DD-r2SCANH with spin-orbit coupling predicts that BN3Sn3 (P63/m) has a calculated bandgap energy of 0.71 eV.
HSE06 hybrid DFT predicts that ordered Ge0.125Si0.875 (R-3m) has a calculated bandgap energy of 1.01 eV.
r2SCAN+U predicts that MnO7V2 (Pa-3) has a calculated bandgap energy of 1.77 eV.
HSE06 hybrid DFT predicts that AgSeY (Pnma) has a calculated bandgap energy of 0.00 eV.
HSE06 hybrid DFT gives MgGeV2O8 (P1) a calculated bandgap energy of 4.47 eV.
DD-RSH-CAM with spin-orbit coupling predicts that Al5Cu2Li3S10 (I-42d) has a calculated bandgap energy of 4.56 eV.
r2SCAN+rVV10 predicts that Ge4Hf2ScSe12V (P3) has a calculated bandgap energy of 0.00 eV.
HSE06 hybrid DFT predicts that La2O3 (R-3m) has a calculated bandgap energy of 5.17 eV. As measured, La2O3 (P-3m1) has a band gap of 6.0 eV.
HSE06 hybrid DFT predicts that PtTe4Zn (P2/m) has a calculated bandgap energy of 0.00 eV.
HSE06 hybrid DFT predicts that O5SbTa (P21/c) has a calculated bandgap energy of 2.62 eV.
HSEsol gives ScNbN2 (P63/mmc) a calculated bandgap energy of 0.35 eV.
HSE06+D3 gives AgAlSe4Zn2 (I-4) a calculated bandgap energy of 2.22 eV.
DD-r2SCANH predicts that C (Immm) has a calculated bandgap energy of 1.78 eV. In the lab, C (phase not stated) shows a band gap of 5.33 eV (insulating carbon (diamond)).
r2SCANh predicts that half-Heusler GeHfPt has a calculated bandgap energy of 1.69 eV.
HSE06 hybrid DFT gives Al2C11O6Sc2Si11 (P3m1) a calculated bandgap energy of 2.50 eV.
HSE06 hybrid DFT gives Li2CaZr2N4 (R-3m) a calculated bandgap energy of 1.98 eV.